Simulation summary

With rVV10, we obtain for a neutral missing Sb atom in N2SbTe2 (#2) (35-atom cell, from the pure elements) a formation energy E_f of 0.10 eV.